Computed values

With DFT-HSE06, we obtain for the (11-20) surface of Ru5Ni2 [R-3m] (6.6 Å film) a work function of 4.43 eV. Calculations on an As dopant on a S site in a sheet of TaSSe (1 of 12 replaced) with DFT (LDA) yield a work function of 5.91 eV. With DFT-PBEsol, we obtain for the (110) surface of Ge3C2 [Imm2] (4.9 Å film) (remark: doubtful) a work function of 5.02 eV. With TM, we obtain for Ta2Si(100) [I4/mcm] (15.3 Å thick film) a work function of 3.93 eV.